Simulation summary

Within DFT-r2SCAN, the barium calcium silver oxide BaCa$_{2}$Ag$_{3}$O$_{6}$ (space group #12) is found to have a DOS within ~0.4 eV of E$_{F}$ of 0.154 states/eV per atom.

the lanthanum nickel antimonide La$_{2}$NiSb (space group #62) (+2% uniaxial strain along [001], other dimensions held) was studied in DFT-PBEsol, where its DOS within ~0.4 eV of E$_{F}$ equals 0.846 states/eV per atom, its ΔE vs. the undeformed cell equals 2.439 meV per atom and its stress along the uniaxial loading direction (positive for tension) equals 1.419 GPa.